DFT results

1. ordered Rb0.5K0.5AuSe0.5S0.5 (space group No. 38): r2SCAN low-frequency dielectric constant 9
2. CoLaPdTi2 (space group No. 107): MS-B86bl electronic DOS in a window of about ±0.2 eV centered on the Fermi energy 0.780 states/eV per atom